With HSE06, we obtain for CsGa<sub>3</sub>Se<sub>5</sub> in P2<sub>1</sub>/c, no. 14 a theoretical band gap of 3.02 eV.
Calculations on PdO<sub>2</sub> (palladium(IV) oxide) in Pnnm, no. 58 with HSE06 yield a theoretical band gap of 1.42 eV.
With HSE06, we obtain for YBi<sub>7</sub>Mo<sub>4</sub>O<sub>24</sub> in P1, no. 1 a theoretical band gap of 3.26 eV.
With evGW0, we obtain for Zn<sub>5</sub>BeSe<sub>4</sub>Br<sub>4</sub> in P-42m, no. 111 a theoretical band gap of 4.42 eV.